Simulation summary

Task: estimate the rev-vdW-DF2 result for Si<sub>2</sub>Cl<sub>6</sub> adsorbed on the mixed nickel/silicon-terminated (111) face of NiSi already covered with 5.2 chlorine atoms per square nanometer (periodic surface cell of 1.16 square nanometres).
Answer: Cl-Si bond length within the adsorbate 2.05 Å and Si-Si bond length within the adsorbate 2.34 Å

Q: What does rev-vdW-DF2 give for Si<sub>2</sub>Cl<sub>6</sub> on TaSi<sub>2</sub>(10-12) with Si termination and an Cl precoverage of 7.9 per nm² (periodic surface cell of 1.53 square nanometres) (remark: the surface itself rearranges; the layer rearranges into a lower form than its reference; an adsorbed state may be short-lived; may include a further rebuilding of the surface)?
A: The Cl-Si bond length within the adsorbate is 2.05 Å and the Si-Si bond length within the adsorbate is 2.34 Å.